{"formula": "Pd2Se3", "sg": "R-3c", "xc": "DFT-r2SCAN", "absorption of a small sphere in water (400 to 700 nm) [μm²/μm³]": 17, "absorption of a small sphere in water (700 to 1350 nm) [μm²/μm³]": 5.9}
{"formula": "C4H12Cl4N2Pt", "sg": "Cmce", "xc": "r2SCAN+rVV10", "hole mass (along a) [m_e]": 6.7, "hole mass (along c) [m_e]": 8.3}
{"formula": "C2H8CuMoN2O4", "sg": "P21/c", "xc": "r2SCAN+rVV10", "hole mass within layers [m_e]": 38, "hole density of states mass [m_e]": 17, "effective density of valence states at 300 K [per cm³]": 1.8e+21, "distance to the next valence band of its spin [eV]": 0.00, "distance to the valence top of the other spin [eV]": 0.09}
{"formula": "mercury(I) tungstate (Hg2WO4)", "sg": "C2/c", "xc": "DFT-r2SCAN", "electrons per atom (filled shells, Hg 5d)": 9.9, "band centre from the valence band top (filled shells, Hg 5d) [eV]": -5.47, "electrons per atom (filled shells, W 5d)": 3.1, "band centre from the valence band top (filled shells, W 5d) [eV]": -4.56, "electrons per atom (filled shells, O 2p)": 4.9, "band centre from the valence band top (filled shells, O 2p) [eV]": -3.10}
{"formula": "AgMnNpS4", "sg": "Imma", "xc": "DFT-r2SCAN", "electrons per atom (filled shells, Ag 4d)": 9.8, "band centre from the Fermi level (filled shells, Ag 4d) [eV]": -3.77, "electrons per atom (filled shells, Mn 3d)": 5.2, "band centre from the Fermi level (filled shells, Mn 3d) [eV]": -3.55, "electrons per atom (filled shells, Np 6d)": 2.3, "electrons per atom (filled shells, Np 5f)": 4.0}
{"formula": "CuZnO(AsO4)", "sg": "Pnnm", "xc": "DFT-r2SCAN", "gap slope with pressure [meV/GPa]": -30.3, "theoretical gap slope with log volume [eV]": 2.24, "theoretical least direct gap slope with log volume [eV]": 2.24, "hydrostatic bulk modulus [GPa]": 74.2}
{"formula": "Sc4CSeS2", "sg": "P2/m", "xc": "DFT-r2SCAN", "mean Bader basin volume (Sc) [Å³]": 10.4, "mean Bader basin volume (C) [Å³]": 19.5, "mean Bader basin volume (Se) [Å³]": 26.1, "mean Bader basin volume (S) [Å³]": 25.1}
{"formula": "Ni2Rh2GeSi", "sg": "Pmc21", "xc": "DFT-r2SCAN", "mean Bader basin volume (Ni) [Å³]": 10.9, "mean Bader basin volume (Rh) [Å³]": 15.3, "mean Bader basin volume (Ge) [Å³]": 12.0, "mean Bader basin volume (Si) [Å³]": 9.8}